Calculated properties

β-Si3N4, Sb(N), charge +1, spin 1/2, on the N site with 3 Si at a mean 1.74 Å, about Cs symmetry, nucleus: N with 3 Si at 1.72 to 1.76 Å, 2.87 Å from the atom with the most spin, mean of 2 alike by r²SCAN on HSE06 geometries (remark: this charge is never the stable one; in a test radical the isotropic part was over 25% off the all-electron value) => ¹⁴N isotropic hyperfine coupling constant 13.5 MHz, ¹⁴N anisotropic hyperfine constant b (A∥ = a + 2b) 2.88 MHz